DFT results

beta-silicon nitride, titanium in an interstitial position, overall spin moment 3 μB when the defect charge is +1, 2 μB when it is 0 by HISS (remark: one charge is never the lowest (negative U); such values missed their lab check) => vertical emission energy for recombination of a conduction band electron with the defect in charge state +1 0.13 eV, E_abs for electron photoemission to the conduction band from q = 0 (vertical) 1.51 eV, vertical photoluminescence energy for hole capture at charge 0 5.12 eV, vertical photoionisation energy for hole release from charge state +1 6.49 eV
diamond cubic Si in Fd-3m, interstitial vanadium (V, which isn't a vacancy), net spin 4 μB at charge +1 and 5 μB at charge 0 by HSE06 (remark: the spin is unsure; this level is far from its measurements; such energies were too low in their lab check) => vertical emission energy for recombination of a conduction band electron with the defect in charge state +1 0.13 eV, E_abs for electron photoemission to the conduction band from q = 0 (vertical) 0.19 eV, vertical photoluminescence energy for hole capture at charge 0 0.95 eV, vertical photoionisation energy for hole release from charge state +1 1.01 eV